When Mn$_2$Ni$_2$N (space group Cmmm, no. 65) (at 3 GPa) is calculated with DFT (PBE), the average volume per atom is 10.5 Å3/atom.
We ran PBE+D3(BJ) on NaYF$_2$I$_2$ (space group R3m, no. 160) and found that its average volume per atom is 25.6 Å3/atom.